Calculated properties

## c-Si, substitutional Ag impurity (Ag_Si), charge -2, spin 1/2, about C1 symmetry, nucleus: Si with 4 Si at 2.34 to 2.37 Å, 5.92 Å from the atom with the most spin
HSE06 results
remark: the isotropic part lacks core polarization
isotropic ²⁹Si hyperfine coupling a: -16.6 MHz
axial ²⁹Si hyperfine coupling b (A∥ = a + 2b): -2.56 MHz